Simulation summary

[optB88-vdW] InGaO3 (R32, no. 155), ε_biax = -1.5% in the (11-20) plane: average electron effective mass = 0.17 m0
[PBEsol] In4GaAl2P7 (R3m, no. 160), uniaxial strain ∥ [0001]: -3%, transverse dimensions constant: average electron effective mass = 0.15 m0
[PBEsol] ZrGeSiO6 (P2, no. 3), constrained to the TiGeSiO6 lattice: average electron effective mass = 0.61 m0
[PBE] Bi2FeAlO6 (R3, no. 146), ε_biax = +2.4% in the (11-20) plane (remark: doubtful): average electron effective mass = 5.35 m0
[PBEsol] Hf3SnO8 (Amm2), on the lattice of Hf3TiO8: average electron effective mass = 0.53 m0
[vdW-DF-C09] Sn3SiO8 (P2/m), at 10 GPa: average electron effective mass = 0.24 m0
[PBE] ordered Hf0.5Zr0.5Se2, two-dimensional (2D) nanosheet, +1% in-plane biaxial strain (remark: doubtful): average electron effective mass = 0.32 m0
[PBEsol] 14H-SiC, (0001)-plane biaxial strain: +1.6%, cell clamped out of plane: average electron effective mass = 0.44 m0 [lab value: unstrained SiC (phase not stated): electron mass 0.6 m_e (mean value)]
[LDA] TeMoO6 (P4/mbm, no. 127), P = 20 GPa (remark: doubtful): average electron effective mass = 0.15 m0
[PBEsol] Ba2ZrTiO6 (P4mm), -3.6% biaxial strain in the (001) plane: average electron effective mass = 0.70 m0
[PBE] CsGeI2Br (Pmmm, no. 47), uniaxial strain ∥ [100]: +2%, transverse dimensions constant (remark: doubtful): average electron effective mass = 0.21 m0
[PBE] ordered AlP0.5As0.5 (Cm, no. 8) (remark: doubtful): average electron effective mass = 0.33 m0
[PBEsol] ordered MnS0.5Se0.5 (C2/m, no. 12), uniaxial strain ε = +0.8% along [001] (remark: doubtful: the gap is so narrow that the bands may be inverted): average electron effective mass = 0.80 m0
[r2SCAN] PbGeSi2O8 (P3m1, no. 156): average electron effective mass = 0.61 m0
[PBEsol] Ca2TiPtO6 (C2/m, no. 12), ε_biax = -1% in the (010) plane: average electron effective mass = 0.82 m0
[PBEsol] Ba3TiO5 (I4/mcm): average electron effective mass = 1.35 m0
[PBE] ScGaAlN3 (I4mm) (remark: doubtful): average electron effective mass = 0.28 m0
[PBEsol] Cs2PdF6 (Fm-3m, no. 225): average electron effective mass = 3.11 m0
[PBE] GeHf2N4 (I-42d): average electron effective mass = 0.57 m0
[PBEsol] ordered Hf0.25Zr0.75O2 (Cmmm, no. 65), constrained to the HfTi3O8 lattice (remark: doubtful): average electron effective mass = 0.65 m0
[GFN1-xTB (tight binding)] ordered W0.75Mo0.25Se2 (P-6m2, no. 187), ε_biax = -1% in the (0001) plane: average electron effective mass = 0.80 m0
[GLLB-SC] PdBr2 (C2/c, no. 15), sheared by +3.6% between the [001] and [010] axes: average electron effective mass = 0.60 m0
[LDA] AlSiGeNbO8 (I-4m2, no. 119): average electron effective mass = 1.54 m0
[r2SCAN+rVV10] ordered AlTe0.5Se0.5 (R3m, no. 160) (remark: doubtful): average electron effective mass = 0.44 m0